Simulation summary

PBEsol+DMFT gives hexagonal Ti2CAs [#194] a computed band-gap energy of 0.0 eV.

DFT-HSE06 predicts that tetragonal YIr2GeP [#107] has a computed band-gap energy of 0.0 eV.

HSEsol gives rhombohedral Ga4AlPAs4 [#160] (-2.25% biaxial strain in the (0001) plane, other dimensions held) a computed band-gap energy of 1.7 eV.

DFT-HSE06 predicts that rhombohedral CdHgSSe [#160] has a computed band-gap energy of 0.6 eV.